Computed values

monoclinic HfO2 (space group P21/c, no. 14), Ag_Hf, charge +2, spin 1/2, about C1 symmetry, nucleus: Hf with 7 O at 2.01 to 2.28 Å, 2.2 Å from the atom with the most spin, mean of 2 alike by PBEsol on HSE06 geometries → net spin on the atom (in its Voronoi cell) -0.008 electrons
4H-SiC (space group P63mc), C on Si's site next to interstitial C, 4H polytype, charge +1, spin 1/2, on the quasi-cubic site of Si, about Cs symmetry, nucleus: Si with 4 C at 1.86 to 1.89 Å, 2.6 Å from the atom with the most spin, mean of 2 alike by HSE06 → net spin on the atom (in its Voronoi cell) 0.027 electrons, net s spin on the atom (in its PAW sphere) 0.005 electrons, net p spin on the atom (in its PAW sphere) 0.006 electrons, net d spin on the atom (in its PAW sphere) 0.005 electrons